With PET-OMat-S (machine-learned potential), we obtain for Nb<sub>2</sub>FeGa<sub>3</sub> intermetallic [P6<sub>3</sub>/mmc] a heat of formation of -0.3 eV/atom.
With r2SCAN+D3(BJ), we obtain for Ca2MgO3 [P-3m1] a heat of formation of -3.1 eV/atom.
Calculations on Ti4AuGaC2 [P-6m2] with OFR2 (remark: doubtful: it includes the strain energy of another functional's geometry) yield a heat of formation of -0.8 eV/atom.
Calculations on SrMg<sub>4</sub>AgZn<sub>2</sub> intermetallic [R-3m] with r2SCAN-L (remark: doubtful: it includes the strain energy of another functional's geometry) yield a heat of formation of -0.1 eV/atom.
With LDA, we obtain for yttrium tungsten arsenide (YWAs<sub>3</sub>) [P2<sub>1</sub>/m] (remark: doubtful: it includes the strain energy of another functional's geometry) a heat of formation of -0.1 eV/atom.
With RPA@r2SCAN, we obtain for Al<sub>2</sub>SiSe [I-42d] a heat of formation of -0.5 eV/atom.
Calculations on Ga4SiGeTe2 [I-4] with PBEsol yield a heat of formation of -0.1 eV/atom.
With PBEsol, we obtain for ordered KSbS₀.₅Te₀.₅Se [P1] a heat of formation of -0.6 eV/atom.